Calculated properties

CsRbAg6Te4 (space group C2/m)
functional: hybrid DFT (HSE06)
mean interatomic distance between rubidium and its 6 nearest neighbouring atoms: 3.883 Å
mean interatomic distance between cesium and its 6 nearest neighbouring atoms: 3.952 Å

monoclinic CsRb2Cr3Se6 (cesium rubidium chromium selenide) (space group #8)
functional: hybrid DFT (HSE06)
mean interatomic distance between rubidium and its 6 nearest neighbouring atoms: 3.427 Å
mean interatomic distance between cesium and its 6 nearest neighbouring atoms: 3.448 Å